First-principles data

## NiCo₂Fe₆Y₃ (space group No. 166)
r2SCAN results
plasma frequency: 3.28 eV
Fermi-surface rms average of vF: 3.22 ×10⁵ m/s
ρλ: 17.3 ×10⁻¹⁶ Ω m²
lowest free-carrier plasma energy: 3.20 eV
largest principal value of ωp: 3.43 eV
ρλ product along the best axis: 17.0 ×10⁻¹⁶ Ω m²

## Ir₂Y₃Si₂ (space group No. 63)
r2SCAN results
unscreened intraband plasma energy: 2.88 eV
minimum unscreened ħω_p over polarizations: 1.73 eV
lowest plasmon excitation energy: 15.82 eV
total solar absorptance of an opaque surface: 49 %
luminous transmittance of a 10 nm thick film: 30 %
width of the energy range where the principal components of Re ε differ in sign: 0.00 eV

## V₂BiGdO₈ (space group No. 119)
r2SCAN results
E above hull: 2 meV atom⁻¹
energy of cohesion: 5.88 eV per atom
density ρ: 5.88 g/cc
formation energy E_f calculated with spin–orbit coupling (SOC): -2.633 eV per atom

## TaCuTe₃ (space group No. 62)
r2SCAN+rVV10 results
worst-axis ρ0λ: 824 ×10⁻¹⁶ Ω m²

## CsK2PuF6 (space group R3)
r2SCAN+U results
mean Cs Bader volume: 37.9 Å^3
mean K Bader volume: 20.2 Å^3
mean Pu Bader volume: 20.1 Å^3
mean F Bader volume: 19.0 Å^3

## RhCo₃As₄ (space group No. 6)
r2SCAN results
elastic stiffness C44: 74.5 GPa
elastic stiffness C55: 98.4 GPa
elastic stiffness C66: 96.4 GPa
elastic stiffness C15: -2.2 GPa
elastic stiffness C25: -5.5 GPa
elastic stiffness C35: 5.5 GPa

## Ca2Ir3ZnGe4 (space group P-4m2), 193Ir Mössbauer spectrum
r2SCAN results
average isomer shift relative to Ir metal: 0.56 mm/s

## PaCrCl₆ (space group No. 12)
r2SCAN+U+rVV10 results
calculated VBM–CBM gap: 0.67 eV

## Zn₅Cu₁₂Ba₂ (space group No. 166)
r2SCAN results
EFG Vzz (Ba): 13.3 ×10²¹ V/m²
asymmetry parameter of the electric field gradient at Ba: 0.00
magnitude of CQ(Ba): 75.8 MHz
highest pure quadrupole resonance frequency of barium: 37.9 MHz

## Eu₇H₁₂Cl₂ (space group No. 174)
r2SCAN results
E above hull: 0.0 meV atom⁻¹
energy of cohesion: 3.19 eV per atom
density ρ: 6.14 g/cc

## Cs2RbTaTe4 (space group I-42m)
r2SCAN+rVV10 results
EFG Vzz (Cs): -10.4 ×10²¹ V/m²
asymmetry parameter of the electric field gradient at Cs: 0.25
magnitude of CQ(Cs): 0.864 MHz
highest pure quadrupole resonance frequency of cesium: 0.184 MHz
EFG Vzz (Rb): -5.77 ×10²¹ V/m²
asymmetry parameter of the electric field gradient at Rb: 0.00

## Al₂Au₈Ge (space group No. 12)
r2SCAN results
absorptive part of the interband relative permittivity at 0.5 eV: 107
absorptive part of the interband relative permittivity at 0.75 eV: 97
absorptive part of the interband relative permittivity at 1 eV: 69
absorptive part of the interband relative permittivity at 1.25 eV: 49
absorptive part of the interband relative permittivity at 1.5 eV: 35
absorptive part of the interband relative permittivity at 2 eV: 20

## CrF₃ (space group No. 167)
r2SCAN+U results
Néel transition temperature: 23 K
mean-field ordering temperature: 31 K
Weiss temperature θW: -24 K
magnon energy bandwidth: 5.7 meV
maximum spin-wave velocity: 1.8 km/s
experimental value: Néel temperature = 69.8 K (VF3 type, canted antiferromagnet), Curie-Weiss temperature = -125 K (rhombohedral)

## PrPO₄ (space group No. 14)
r2SCAN results
electron mass in a direction 7° away from the perpendicular to the b–c plane: 0.89 m_0
me* at 7° from c: 2.6 m_0
electron effective mass along b: 3.8 m_0

## AlOF (space group Pmmn)
r2SCAN+rVV10 shifted to the HSE06 gap results
n∞: 1.53
electronic dielectric constant: 2.35
optical constant n at 589 nm: 1.54
Δn (long-wavelength limit): 0.029
Δn(589 nm): 0.030
Vd: 110

## ZrPdBaTe₃ (space group No. 11)
r2SCAN+rVV10 results
EFG Vzz (Ba): -4.00 ×10²¹ V/m²
asymmetry parameter of the electric field gradient at Ba: 0.93
magnitude of CQ(Ba): 22.8 MHz
highest pure quadrupole resonance frequency of barium: 12.9 MHz
EFG Vzz (Pd): 2.04 ×10²¹ V/m²
asymmetry parameter of the electric field gradient at Pd: 0.46